First-principles data

According to DFT-r2SCAN, Ti7O13 (titanium oxide) (C2/m) has a density of 4.05 g/cm^3, an energy above the convex hull of competing phases of 29 meV per atom, a cohesive energy (E_coh) of 6.75 eV atom⁻¹ and a density of states at the Fermi level of 0.23 per eV per atom. Experimentally, Ti7O13 (triclinic, P-1) has a cohesive energy of 6.5599 eV per atom (0 K). At the r2SCAN+rVV10 level, ThOs2P2 (I4/mmm) shows a density of 13.03 g/cm^3, an energy above the convex hull of competing phases of 101 meV per atom, a cohesive energy (E_coh) of 6.94 eV atom⁻¹ and a density of states at the Fermi level of 0.39 per eV per atom.